amorphous In-Ga-Zn oxide (In:Ga:Zn = 1:3:6), O atom (bonded to 1 In, 1 Ga and 1 Zn; 3.66 Å from the defect) at interstitial H (charge +1; as a hydroxyl; nearest metals Ga at 2.4 Å, In at 2.6 Å, In at 2.6 Å, Zn at 2.7 Å and Zn at 2.9 Å) / r2SCAN (remark: such values missed their lab check; a learned potential made the glass) / ¹⁷O C_Q: 3.54 MHz / EFG asymmetry parameter η: 0.74
anatase-type TiO2 with a clean exposed (101) plane, ordered monolayer of the thiol C18H38S (R-SH → RS* + H*, R = octadecyl, H* on a surface anion), Γ = 5.17 molecules nm⁻², 2/cell / BEEF-vdW on rev-vdW-DF2 geometries (remark: this kind of calculation missed its lab check; such changes were mostly too negative; not every molecule is bonded to the surface; protons moved, so the layer isn't quite the equation's product) / surface-dipole contribution to the work function change on coating (vacuum-level step, no band bending): -1.41 eV
bare W(110), ordered monolayer of the thiol C11H22S (R-SH → RS* + ½ H2, R = undec-10-enyl), 4.72 molecules per nm², 1 per cell / rev-vdW-DF2 / number of gauche torsions along the tails, Ng: 0 per cell / avg. no. of bonds to substrate: 4 per molecule / bond length ⟨r(S_mol–W_surf)⟩: 2.67 Å
initially bare amorphous HfO2, after adsorbing 5.0 HCl per nm², reaction HCl(g) → HCl(surface, split or whole), 1.20 nm² cell / HSE06//r²SCAN+rVV10 (remark: not checked against measurements; a rebuilt layer, which a real surface needn't reach; one patch of a glass that a learned potential made) / mean reaction energy between zero coverage and this coverage: -1.41 eV / mean ΔE_rxn from 2.5 nm⁻² up to this coverage: -1.06 eV
outward diffusion of B at the Co/Si-terminated CoSi(100) surface, 1.3 B atoms/nm², from its most stable site up to 2.15 Å deep to that on the surface / RPBE on rescaled rev-vdW-DF2 geometries (remark: not checked against measurements; a host atom moved far off its site; metastable, as a structure with a displaced host atom lies lower) / zero-point-exclusive overall barrier height: 0.28 eV
the reaction CH2NH* → CH2* + NH* on Mo/Si-terminated tetragonal MoSi2(110) / RPBE//rev-vdW-DF2 / activation energy from the adsorbed reactant: 1.36 eV / TS energy vs. gas-phase reactant: 0.12 eV
Rh (Fm-3m, No. 225), self-supporting film (orientation (111), thickness 1.1 nm), 5 atomic layers thick, top surface covered by an ordered oxygen overlayer at 8 atoms nm⁻², T = 300 K, current ∥ [1-21] / r2SCAN (remark: not checked against measurements; magnetic here, unlike the bulk, perhaps spuriously; functionals differ widely on its moments) / ballistic conductance per width G/W at -0.2 eV relative to the Fermi level: 22.7 G₀/nm / ballistic conductance per width G/W at -0.1 eV relative to the Fermi level: 22.6 G₀/nm / ballistic conductance per width G/W at +0.1 eV relative to the Fermi level: 21.5 G₀/nm / ballistic conductance per width G/W at +0.2 eV relative to the Fermi level: 20.3 G₀/nm
bare TiN(100), MoCl5 adsorbed on a full inhibitor layer of trichloro(propyl)silane (bound by Si(nPr)Cl3 → SiC3H7Cl2* + Cl*; 1.7 per nm²), less one molecule per cell,, 1.78 nm² cell / rev-vdW-DF2//r²SCAN+rVV10 (remark: not checked against measurements; its electronic state is in doubt) / adsorption energy of the intact molecule, negative when bound: -5.04 eV
reaction SiOF(OH)(g) + e⁻ → SiO(OH)⁺(g) + F(g) + 2e⁻ / B2GP-PLYP-D3(BJ)//ωB97X-D3(BJ) (remark: not checked against measurements) / thermodynamic threshold energy at 0 K: 15.34 eV
ferroelectric Pca2_1 Hf0.5Zr0.5O2(001) film sandwiched between W(110) electrodes under short-circuit conditions, 8 cation planes thick, ordered alloy, bcc W strained to fit the film, abrupt single-domain model, polarization counted from cubic fluorite, with 1/2 O removed and 1/2 F added for each outermost cation at its top interface, polarized toward the top interface, planes counted from the interface that the polarization points away from / r²SCAN+rVV10 (remark: not checked against measurements) / layer-averaged cation Bader charge (cation layer 7): 2.66 e / layer-averaged cation Bader charge (cation layer 8): 2.23 e
alpha-quartz SiO2 (P3221, No. 154), C-Ge pair (CSi–GeSi), charge +1, spin 1/2, about C1 symmetry, nucleus: C with 3 O at 1.27 to 1.28 Å, part of the defect, 2.48 Å from the atom with the most spin / r²SCAN on HSE06 geometries / Voronoi spin population of the atom: -0.001 electrons
hydroxylated m-ZrO2(-111) [4.5 bridging OH nm⁻², 3.0 OH nm⁻² → F], reaction OH(surface) + HF(g) → F(surface) + H2O(g), 1.33 nm² supercell / RPBE//r²SCAN+rVV10 (remark: not checked against measurements) / mean reaction energy between zero coverage and this coverage: -0.58 eV / mean ΔE_rxn from 1.5 nm⁻² up to this coverage: -0.55 eV
interstitial O near the interface of amorphous HfO2 on amorphous SiO2, 0.7 Å into the amorphous SiO2 from interface 2, bonded to 1 Hf + 1 Si at charge 0, bonded to 2 Hf + 1 Si at charge -2 / r2SCAN (remark: one site in one model; the defect moves or rebonds away from this site; its depth differs with its charge; the same calculation in HSE06 missed its lab check) / spacing of the (q/q−1) and (q+1/q) charge transition levels, U_eff = ε(q/q−1) − ε(q+1/q), at q = -1: -0.24 eV
one Al atom on free-standing pristine monolayer 1H-MoS2, at 6% biaxial tension / r²SCAN+rVV10 (remark: not checked against measurements) / ΔE‡ for passage through the sheet, relative to the landing site: 1.31 eV
wurtzite-type GaN with iron substituted on 25% of the cation sites, σ = 0, single SQS configuration, Ga36Fe12N48 / r²SCAN+rVV10 (remark: not checked against measurements; an electronic state is unsure) / a-axis length: 3.194 Å / c-axis lattice parameter: 5.184 Å
amorphous indium gallium zinc oxide with an atomic ratio of In:Ga:Zn = 1:3:2, Ga atom (bonded to 4 O; 1.94 Å from the defect) at an O vacancy (charge 0; the missing O was bonded to 3 Ga; nearest metals Ga at 1.4 Å, Ga at 1.7 Å, Ga at 1.9 Å, Zn at 3.5 Å and Zn at 3.5 Å) / r2SCAN (remark: such values missed their lab check; a learned potential made the glass) / ⁷¹Ga quadrupolar coupling constant C_Q: 27.9 MHz / EFG asymmetry parameter η: 0.36